Calculated properties

Within GGA-PBEsol, the (001) surface plane of yttrium niobate [P2/c, #13] (10.5 Å thick layer) is found to have a surface formation energy of 1.0 J/m².

The (11$\bar{2}$0) surface plane of Sb$_{2}$SrZn$_{2}$ [P$\bar{3}$m1, #164] (6.7 Å thick layer) was studied in AM05, where its electron affinity χ equals 2.9 eV.

Within DFT-LDA, N substituting for O (next to 2 Si and 1 Sn) in SnSi3O8 [Cmmm] (12.5% N) is found to have a net μ$_{spin}$ per cell of 1 Bohr magnetons.

Within HSE06 hybrid DFT, the (11$\bar{2}$0) surface plane of Pb$_{3}$SSe$_{4}$Sn$_{2}$ [R3m, #160] (8.5 Å thick layer) is found to have a calculated bandgap of 1.5 eV.